First-principles data

## copper vanadium sulfide CuV2S6 (C2/m, monoclinic)
PBEsol+DMFT results
largest screened d-shell local moment in the paramagnetic phase: 0.112 μ_B
largest instantaneous d-shell moment m_inst: 1.746 μ_B
quasiparticle mass enhancement 1/Z: 1.077

## CrCo2Ge Heusler alloy, -4.5% biaxial strain in the (110) plane, other dimensions held
PBEsol+DMFT results
largest screened d-shell local moment in the paramagnetic phase: 2.339 μ_B
largest instantaneous d-shell moment m_inst: 2.856 μ_B

## Rh5Fe intermetallic (P4/mmm, tetragonal)
PBEsol+DMFT results
largest screened d-shell local moment in the paramagnetic phase: 2.040 μ_B
largest instantaneous d-shell moment m_inst: 2.551 μ_B

## NbMo2Se4Te2 (P-6m2, hexagonal)
PBEsol+DMFT results
largest screened d-shell local moment in the paramagnetic phase: 0.274 μ_B
largest instantaneous d-shell moment m_inst: 1.767 μ_B
quasiparticle mass enhancement 1/Z: 1.125

## tantalum cobalt selenide TaCoSe5 (Cmcm, orthorhombic), +1.5% uniaxial strain along [100]
PBEsol+DMFT results
largest screened d-shell local moment in the paramagnetic phase: 0.256 μ_B
largest instantaneous d-shell moment m_inst: 1.381 μ_B
quasiparticle mass enhancement 1/Z: 1.178

## lithium calcium copper oxide LiCa2CuO4 (P4/mmm, tetragonal)
PBEsol+DMFT results
largest screened d-shell local moment in the paramagnetic phase: 0.000 μ_B
largest instantaneous d-shell moment m_inst: 0.810 μ_B

## NiCo4Pd intermetallic (P3m1, trigonal)
PBEsol+DMFT results
largest screened d-shell local moment in the paramagnetic phase: 1.049 μ_B
largest instantaneous d-shell moment m_inst: 1.700 μ_B
quasiparticle mass enhancement 1/Z: 2.286

## TiCu2Al intermetallic (Pm-3m, cubic)
PBEsol+DMFT results
largest screened d-shell local moment in the paramagnetic phase: 0.877 μ_B
largest instantaneous d-shell moment m_inst: 1.801 μ_B
quasiparticle mass enhancement 1/Z: 1.527